[RPBE] (100)-oriented tetragonal ZrSiO4 surface (I-4m2, no. 119), film thickness 3.7 Å (remark: doubtful: it includes the strain energy of another functional's geometry): surface energy = 0.43 J/m2
[GGA-PBEsol] orthorhombic CuAl2 (Immm, no. 71), Ga-for-Al substitution, 1/18 substitution: density of states within about 0.4 eV of the Fermi level = 0.344 states/eV per atom
[GGA-PBEsol] rhombohedral WSiC2 (R3m, no. 160) (remark: doubtful: it includes the strain energy of another functional's geometry): formation energy = 0.29 eV/atom
[PET-MAD-S 1.6 (machine-learned potential)] Tl2TiF6 (P-3m1): volume = 16.1 Å³/atom